DFT results

r2SCAN+Gutzwiller run on hexagonal CrSr3N3 in P63/m finished: mass enhancement by the Gutzwiller approximation = 1.02, electronic heat capacity coefficient γ by the Gutzwiller approximation, per formula unit = 3.7 mJ/(mol K²), root-mean-square local moment along one axis by the Gutzwiller approximation, on the most magnetic site = 1.592 μB
r2SCAN+Gutzwiller run on orthorhombic V2TiC3 in Immm finished: mass enhancement by the Gutzwiller approximation = 1.08, root-mean-square local moment along one axis by the Gutzwiller approximation, on the most magnetic site = 1.68 μB
r2SCAN+Gutzwiller run on cubic W3V in Fm-3m finished: mass enhancement by the Gutzwiller approximation = 1.03, electronic heat capacity coefficient γ by the Gutzwiller approximation, per formula unit = 3.9 mJ/(mol K²), root-mean-square local moment along one axis by the Gutzwiller approximation, on the most magnetic site = 1.70 μB
r2SCAN+Gutzwiller run on orthorhombic Co6Dy3Ge5 in Immm (remark: 4f moments left out) finished: mass enhancement by the Gutzwiller approximation = 1.15, root-mean-square local moment along one axis by the Gutzwiller approximation, on the most magnetic site = 1.378 μB
PBEsol+Gutzwiller with no 4f levels on trivalent Ce run on orthorhombic CoCe3Ge3 in Imm2, bands: pbesol finished: mass enhancement by the Gutzwiller approximation = 1.04, electronic heat capacity coefficient γ by the Gutzwiller approximation, per formula unit = 11.0 mJ/(mol K²), root-mean-square local moment along one axis by the Gutzwiller approximation, on the most magnetic site = 1.30 μB